DFT results

DFT-PBEsol run on Zn at the (21-31) twin boundary in hcp Ru, one solute atom per 0.93 nm² (remark: the same calculation in r2SCAN missed its lab check) finished: minimum segregation energy over all sites, relative to a substitutional site in bulk Ru (negative if bound) = -0.63 eV
RPBE run on Si impurity at the Ru(0001)/Ti(0001) CSL interface, solute coverage 1 atom per 1.01 nm², 16:13 coincidence cell, 13.9° rotation, Ti strained 2.2% and 2.2% (remark: not checked against measurements; an idealized interface, with no sites tried inside the Ti; a lower structure may exist) finished: minimum segregation energy over all sites, relative to a substitutional site in bulk Ru (negative if bound) = -0.62 eV
DFT-r2SCAN run on Cl at the coincidence interface of Ru(0001) with N-terminated wurtzite AlN(000-1), one solute atom per 0.76 nm², matched at 4:3 surface cells, rotated by 30°, AlN strained by 0.5% and 0.5% (remark: not checked against measurements; an idealized interface, with no sites tried inside the AlN) finished: minimum segregation energy over all sites, relative to a substitutional site in bulk Ru (negative if bound) = -2.21 eV